Computed values

pre-reaction complex of the gas-phase protolysis RuF5 + HBr → RuBrF4 + HF, quartet | ωB97X-D3(BJ) | Ru-F distance (bond that the reaction breaks): 1.84 Å | Ru-F Mayer bond order (bond that the reaction breaks): 0.83 | H-Br distance (bond that the reaction breaks): 1.43 Å | H-Br Mayer bond order (bond that the reaction breaks): 0.94 | Ru-Br distance (bond that the reaction forms): 2.64 Å | Ru-Br Mayer bond order (bond that the reaction forms): 0.53
pre-reactive complex in the gas-phase reaction of RuF5 with (CH3)3CNH2 forming Ru((CH3)3CNH)F4 and HF, quartet | ωB97X-D3(BJ) | Ru-F distance (bond that the reaction breaks): 1.85 Å | Ru-F Mayer bond order (bond that the reaction breaks): 0.86 | H-N distance (bond that the reaction breaks): 1.02 Å | H-N Mayer bond order (bond that the reaction breaks): 0.94 | Ru-N distance (bond that the reaction forms): 2.11 Å | Ru-N Mayer bond order (bond that the reaction forms): 0.59
first-order saddle point on the gas-phase ligand-exchange pathway from RuOF4 + SiH2Cl2 to RuH(O)F3 + SiHCl2F, singlet path | ωB97X-D3(BJ) | Ru-F distance (breaking bond): 1.98 Å | Ru-F Mayer bond order (breaking bond): 0.49 | Si-H distance (breaking bond): 1.56 Å | Si-H Mayer bond order (breaking bond): 0.56 | Ru-H distance (forming bond): 1.88 Å | Ru-H Mayer bond order (forming bond): 0.36